Computed values

compound, symmetry, system, functional, ionization energy [eV]
CdGeO3 ilmenite, R-3, "(0001) surface, ending in Cd over 3 O, from the bulk band edges", r²SCAN, 5.8